Simulation summary

| Compound | Symmetry | System | Functional | Remark | Result |
|---|---|---|---|---|---|
| Nb4SiTe4 | Pbam, orthorhombic | calculated at 600 K | r2SCAN+rVV10 | - | median phonon MFP for thermal transport 59 nm; median phonon group velocity (heat-carrying modes) 2.1 km/s; median lifetime of the phonons responsible for heat conduction 14 ps |
| CsLi(NH2)2 | P6222, hexagonal | valence-band holes | r2SCAN with spin–orbit coupling | The holes are so heavy that they may hop rather than move in bands, which the calculation assumes | S (300 K, doping 1e+18 cm⁻³) 773 μV/K; S (300 K, doping 1e+19 cm⁻³) 574 μV/K; S (300 K, doping 1e+20 cm⁻³) 375 μV/K; S (300 K, doping 1e+21 cm⁻³) 168 μV/K |
| SnTeSe4 | C2/m, monoclinic | - | r2SCAN+rVV10 | - | u_rms(Se) along a at 298 K 0.122 Å; rms displacement u_rms of Se along [010] at T = 298 K 0.111 Å; rms displacement of Se along c at 298 K 0.123 Å |
| perovskite yttrium manganite | - | - | r2SCAN+U | - | square root of the per-axis mean-square displacement (MSD) of Y at 298 K 0.068 Å; square root of the per-axis mean-square displacement (MSD) of Mn at 298 K 0.063 Å; square root of the per-axis mean-square displacement (MSD) of O at 298 K 0.076 Å |
| Ba3Rh2HfO9 | P-3m1, trigonal | - | r²SCAN | - | ⟨ωph⟩ 283 cm⁻¹; ΘD from the first moment of the phonon DOS 543 K; maximum phonon gap width Δω_max 161 cm⁻¹; zero-point energy correction 52.7 meV atom⁻¹; specific heat at constant volume at 298 K 0.332 J g⁻¹ K⁻¹ |
| Sr2EuRuO6 | P21/c | - | r²SCAN | - | u_rms(Sr) along a at 298 K 0.090 Å; rms displacement u_rms of Sr along [010] at T = 298 K 0.090 Å; rms displacement of Sr along c at 298 K 0.089 Å; u_rms(Eu) along a at 298 K 0.068 Å; rms displacement u_rms of Eu along [010] at T = 298 K 0.065 Å; rms displacement of Eu along c at 298 K 0.068 Å |
| Ca6VO8 | I4/mmm, tetragonal | - | r2SCAN+U | - | percent a-axis strain at 1% volumetric strain 0.32; percent change in lattice parameter c per 1% change in volume 0.35 |
| Cu2MgSiSe2S2 | Fmm2, orthorhombic | calculated at 300 K | r²SCAN | - | third-order force as a percentage of the second-order force for classical thermal displacements 20; percent of heat-carrying phonon scattering due to four-phonon processes 13; tunnelling contribution as a percentage of thermal conductivity 2 |
| CuNbN2 | R-3m | holes | HSE06 with spin–orbit coupling | - | S (600 K, doping 1e+18 cm⁻³) 509 μV/K; S (600 K, doping 1e+19 cm⁻³) 320 μV/K; S (600 K, doping 1e+20 cm⁻³) 186 μV/K; S (600 K, doping 1e+21 cm⁻³) 142 μV/K |
| Sr3AlAs3 | Cmce, orthorhombic | valence-band holes | r2SCAN with spin–orbit coupling | The undoped crystal's own electrons and holes change the coefficient by 10 μV/K or more up to 10¹⁸ per cm³ at 900 K, and the second set's often at heavier doping and lower temperature too. Those values hang on the gap, and on giving electrons and holes the same relaxation time. r2SCAN usually makes a gap too narrow. HSE06 gives these bands a gap of 1.52 eV | S (600 K, doping 1e+18 cm⁻³) 648 μV/K; S (600 K, doping 1e+19 cm⁻³) 450 μV/K; S (600 K, doping 1e+20 cm⁻³) 261 μV/K; S (600 K, doping 1e+21 cm⁻³) 106 μV/K |
| InRuO4 | P2/c | - | r²SCAN | - | upper limit of the phonon spectrum 768 cm⁻¹; ⟨ωph⟩ 370 cm⁻¹; ΘD from the first moment of the phonon DOS 710 K; maximum phonon gap width Δω_max 23 cm⁻¹; zero-point energy correction 68.8 meV atom⁻¹; specific heat at constant volume at 298 K 0.403 J g⁻¹ K⁻¹ |
| chalcopyrite GaAlAs2 | - | - | r²SCAN | - | square root of the 1D mean-square displacement of Al at 0 K 5.1 pm; square root of the 1D mean-square displacement of Al at 300 K 8.9 pm; square root of the 1D mean-square displacement of Ga at 0 K 4.3 pm; square root of the 1D mean-square displacement of Ga at 300 K 9.1 pm; square root of the 1D mean-square displacement of As at 0 K 4.0 pm; square root of the 1D mean-square displacement of As at 300 K 8.3 pm |
| TaPt3 | Pmmn | - | PBEsol with spin–orbit coupling | - | ωp 3.1 eV; Fermi-surface rms of the electron group velocity 0.33 ×10⁶ m/s; total DOS at the Fermi level (both spins) 0.52 per eV per atom; electron–phonon mass-enhancement parameter λ 0.37; electron-phonon coupling parameter for transport 0.36; median phonon energy weighted by α_tr²F(ω)/ω 14 meV |
| Ca4P2Te | I-42d, tetragonal | - | r2SCAN and r2SCAN+rVV10 | - | static dielectric constant κ 18 |
| orthorhombic barium indate | - | valence-band holes | HSE06 with spin–orbit coupling | - | highest power factor normalised by the relaxation time at 300 K 7.0 ×10¹⁰ W/(m K² s); highest power factor normalised by the relaxation time at 600 K 13 ×10¹⁰ W/(m K² s); highest power factor normalised by the relaxation time at 900 K 18 ×10¹⁰ W/(m K² s) |
| KZnP | P63/mmc, hexagonal | - | HSE | - | ε_inf 6.40; RI 2.53; optical birefringence 0.723; below-gap reflectance 0.188; electronic polarizability 11.1 Å³ per formula unit |